monoclinic Mn3Rh2Se8 [C2/m], Mo substituting for Mn (Mo_{Mn}) (site 1 of 2), 1 in every 6 substituted by LDA (remark: not the ground state) → DOS within ~0.4 eV of EF 0.647 states/eV per atom, spin polarisation near the Fermi level -19.48 %, total spin moment ms of the cell 18.65 Bohr magnetons, highest spin magnetic moment among all atomic sites 4.013 Bohr magnetons
Ti4In2C [I41/amd], Zr substituting for Ti (13-fold site), 1 in 16 by HSE → DOS within ~0.4 eV of EF 0.547 states/eV per atom
tetragonal Al2Ir2MnNiTi2 [P-4m2], Ag substituting for Ni (Ag_{Ni}), 1 in every 4 substituted by r2SCAN+SOC → DOS within ~0.4 eV of EF 0.374 states/eV per atom
rhombohedral AgAu2Ba6Pd [R3], neutral Ba vacancy (V_{Ba}) (site 2 of 2), 30-site supercell by r²SCAN → DOS within ~0.4 eV of EF 0.689 states/eV per atom
hexagonal Mo2Se8TaW [P-6m2], Hf substituting for Mo (Hf_{Mo}), 1 in every 6 substituted by LAK → DOS within ~0.4 eV of EF 0.318 states/eV per atom
cubic Al7Au [Fm-3m], In substituting for Al (In_{Al}) (next to 12 Al), 1 in every 56 substituted by r²SCAN (remark: doubtful) → DOS within ~0.4 eV of EF 0.342 states/eV per atom
Y4BiAs2Se [P2/m], neutral Y vacancy (next to 3 As, 2 Bi and 1 Se), 32-atom cell by GGA-PBEsol → DOS within ~0.4 eV of EF 0.236 states/eV per atom
Al2C3Ti5 MAX phase, Sn substituting for Ti (Sn_{Ti}) (site 3 of 3), 1 in every 20 substituted by r²SCAN → DOS within ~0.4 eV of EF 0.330 states/eV per atom
rock salt tantalum monocarbide [Fm-3m], Zn substituting for Ta (Zn_{Ta}), 1 in every 27 substituted by GGA-PBEsol → DOS within ~0.4 eV of EF 0.290 states/eV per atom
orthorhombic CGeSi8 [Imm2], As substituting for Si (As_{Si}) (site 5 of 8), 1 in every 40 substituted by GGA-PBEsol → DOS within ~0.4 eV of EF 0.144 states/eV per atom
tetragonal IrPd2Zn5 [I4/mmm], neutral C at an interstitial site (C_{i}), 32-site supercell by r2SCAN+SOC → DOS within ~0.4 eV of EF 0.275 states/eV per atom
hexagonal Pt2ScZn [P63/mmc], neutral Sc self-interstitial (Sc_{i}), 32-site supercell by r2SCAN+SOC → DOS within ~0.4 eV of EF 0.384 states/eV per atom
L21 Co2FeSi, As substituting for Fe (As_{Fe}), 1 in every 8 substituted by GGA-PBEsol → DOS within ~0.4 eV of EF 1.125 states/eV per atom, spin polarisation near the Fermi level -66.45 %, total spin moment ms of the cell 38.54 Bohr magnetons, highest spin magnetic moment among all atomic sites 2.755 Bohr magnetons
AlB2Fe2 MAB phase, Mn substituting for Fe (Mn_{Fe}), 1 in every 10 substituted by r²SCAN → DOS within ~0.4 eV of EF 0.253 states/eV per atom, spin polarisation near the Fermi level 28.86 %, total spin moment ms of the cell 14 Bohr magnetons, highest spin magnetic moment among all atomic sites 1.546 Bohr magnetons
tetragonal Si3Y [I4/mmm], W substituting for Y (W_{Y}) (17-fold site), 1 in every 8 substituted by r²SCAN → DOS within ~0.4 eV of EF 0.363 states/eV per atom
triclinic Pd5S2 [P-1], neutral Pd vacancy (V_{Pd}) (4-fold site), 28-site supercell by r²SCAN → DOS within ~0.4 eV of EF 0.567 states/eV per atom
monoclinic AgCu6Ni [Pm], neutral Ag vacancy (V_{Ag}), 32-site supercell by HSE → DOS within ~0.4 eV of EF 0.278 states/eV per atom
B2 RuTi by revTPSS → DOS within ~0.4 eV of EF 0.278 states/eV per atom
monoclinic La4P2SbSe [P2/m], neutral Se on the P site (Se_{P}) (site 1 of 2), 32-site supercell by r²SCAN → DOS within ~0.4 eV of EF 0.331 states/eV per atom
monoclinic CaGa8Ni4 [C2/m], Al substituting for Ni (Al_{Ni}), 1 in every 8 substituted by r²SCAN → DOS within ~0.4 eV of EF 0.313 states/eV per atom
orthorhombic Cu11NiPt4 [Fmmm] by r²SCAN → DOS within ~0.4 eV of EF 0.607 states/eV per atom
hexagonal Cu3GeMg2 [P63/mmc], Cd substituting for Mg (Cd_{Mg}), 1 in every 12 substituted by HSE → DOS within ~0.4 eV of EF 0.170 states/eV per atom
cubic AlNb6Sn [Pm-3] by WC → DOS within ~0.4 eV of EF 1.186 states/eV per atom
monoclinic P2Pd8Sb [C2/m] by r²SCAN → DOS within ~0.4 eV of EF 0.366 states/eV per atom
rhombohedral Cu2Mg4Y [R-3m], neutral Y vacancy (V_{Y}), 28-site supercell by r²SCAN → DOS within ~0.4 eV of EF 0.437 states/eV per atom
Co4Al13 [Pnnm], Si substituting for Al (site 8 of 15), 1 in 78 by r²SCAN → DOS within ~0.4 eV of EF 0.298 states/eV per atom
monoclinic C2OTi3 [C2/m], neutral Ti vacancy (V_{Ti}) (site 2 of 2), 36-site supercell by HSE → DOS within ~0.4 eV of EF 0.224 states/eV per atom
hexagonal CoHf3In2Zr3 [P-62m] by MS2 → DOS within ~0.4 eV of EF 1.036 states/eV per atom
monoclinic Au5Cu7 [C2/m], neutral Cu vacancy (V_{Cu}) (site 3 of 4), 36-site supercell by LDA → DOS within ~0.4 eV of EF 0.292 states/eV per atom
BaTi4O6 [P4/mmm], Hf substituting for Ti (4-fold site), 1 in 12 by HSE → DOS within ~0.4 eV of EF 0.223 states/eV per atom
Ti3AlC2 [P63/mmc], Mg substituting for Ti (6-fold site), 1 in 24 by BEEF-vdW → DOS within ~0.4 eV of EF 0.325 states/eV per atom
tetragonal CaLa5S8 [I-4], neutral S self-interstitial (S_{i}), 28-site supercell by optPBE-vdW → DOS within ~0.4 eV of EF 0.049 states/eV per atom